{"formula": "the gas-phase dissociative ionization e⁻ + SnH3(SiH3) → SnH3 + SiH3⁺ + 2 e⁻", "xc": "CCSD(T)//ωB97X-D3(BJ)", "remark": "not checked against measurements", "thermochemical threshold energy at 0 K [eV]": 10.93}
{"formula": "vacant O site in amorphous In–Ga oxide (In:Ga = 2:1)", "case": "S8 (180-atom structural model)", "xc": "r²SCAN + transition-state theory", "remark": "a learned potential made the glass; not checked against measurements; the highest saddle's energy is only estimated", "log10 of the defect's diffusivity in cm²/s (charge +2, at 100 °C)": -15.7, "log10 of the defect's diffusivity in cm²/s (charge +2, at 200 °C)": -13.0, "log10 of the defect's diffusivity in cm²/s (charge +2, at 300 °C)": -11.3, "log10 of the defect's diffusivity in cm²/s (charge +2, at 400 °C)": -10.0}